* ZnNa₂SiO₄ (Pc, no. 7): a calculation of effective masses (r2SCAN on HSE06's structure, without spin-orbit coupling) vertical energy spacing from the valence band edge to the next band below 0.06 eV
* lanthanum magnesium germanide LaMg₆Ge₂ (P4/mmm, no. 123): r²SCAN modulus of rigidity (G) 36 GPa, Young's modulus E 87 GPa
* O'3-NiNaO₂ (C2/m, no. 12): GGA-PBEsol computed direct gap Eg^dir 0.37 eV
* intermetallic Fe₁₁Pt₅ (P4/mmm, no. 123): r²SCAN magnetic moment per atom 2.20 μ_B/atom
* calcium palladium boride Ca₃Pd₇B₂ (R3̄m, no. 166), (0001) slab: r²SCAN Ead (intact H₂S, r2SCAN) -0.85 eV
* Mo2O4(P2O7) (Pnma): r2SCAN+U magnetic moment per atom 0.00 μ_B/atom
* strontium calcium indium nitride Sr₂Ca₂In₂N (I4₁/amd, no. 141), (101) slab: r²SCAN surface energy per unit area 0.68 J/m2
* intermetallic Sc₃Ni₃Al (Cmcm, no. 63): r²SCAN enthalpy of formation -0.53 eV atom⁻¹